PBEsol at r2SCAN's lattice gives the N(i)–N(i) complex in silicon-I (charge 0, C2h symmetry, local vibrational mode: the highest of 8, shared by the defect's N and N) a harmonic vibrational frequency (64-site supercell, single k-point) of 1053 1/cm.